DFT results

Hf6Sc4RbCsN12 (No. 51) by r2SCAN => crystal density 8.65 g cm⁻³, formation energy ΔE_cp relative to the most competing phases 27 meV/atom, energy of cohesion 6.54 eV atom⁻¹, density of states at the Fermi level 0.09 per eV per atom
AlW3Hf2 (0001) (No. 166) by r2SCAN => γ_surf 2.5 J/m2
BaZn3Al2 (Cmcm) by r2SCAN => rigidity modulus 40 GPa, E-modulus 97 GPa
Zr6TaIn3C6Bi2 (No. 156) by r2SCAN+rVV10 => crystal density 8.25 g cm⁻³, formation energy ΔE_cp relative to the most competing phases 42 meV/atom, energy of cohesion 6.47 eV atom⁻¹, density of states at the Fermi level 0.20 per eV per atom
MgCdTe2 (P-4m2), (112) surface by r2SCAN (remark: on (112), next to Cd and Te) => r2SCAN E_act for H2_ads dissociation 1.65 eV, dissociative adsorption barrier of gas-phase H2 (r2SCAN) 1.56 eV, r²SCAN transition state energy for dissociative chemisorption of H2 1.56 eV
RuHg6Ag16NaSi8O32 (No. 5) by r2SCAN => heat of formation -1.3 eV atom⁻¹
Hf3Sc4O12 (No. 1) by HSE06 => calculated lowest direct bandgap 6.06 eV, calculated band-gap energy (incl. SOC) 6.00 eV
AlPtIrSi3 (No. 160) by r2SCAN => rigidity modulus 34 GPa, E-modulus 96 GPa